VSSe (P3m1), at the lattice parameters of HfSSe
functional: r²SCAN+D3(BJ)
mean distance to the nearest neighbour: 2.519 Å
mean distance from the V site to its 6 nearest neighbours: 2.531 Å

BaHOCl (P63mc)
functional: optB88-vdW
volume: 21.9 Å³ per atom

Sc$_{3}$As$_{2}$Bi (P$\bar{3}$m1)
functional: MACE-MPA-0 (machine-learned potential)
volume: 22.6 Å³ per atom

V$_{5}$Cu (Cmmm)
functional: HSE06
lowest optical phonon at the zone centre (negative if imaginary): 142.1 cm⁻¹